HSE06 gives Fe on In's site with added H near the interface of amorphous Al2O3 on bixbyite In2O3(001) (3.7 Å into the bixbyite In2O3 from interface 1) (remark: one site in one model; not checked against measurements) a binding energy (positive if bound) relative to interstitial H 7.3 Å into the bixbyite In2O3 (Fermi level at the VBM of bixbyite In2O3) of -0.47 eV, a binding energy (positive if bound) relative to interstitial H 7.3 Å into the bixbyite In2O3 (Fermi level at mid-gap of bixbyite In2O3) of 0.06 eV and a binding energy (positive if bound) relative to interstitial H 7.3 Å into the bixbyite In2O3 (Fermi level at the CBM of bixbyite In2O3) of 0.06 eV.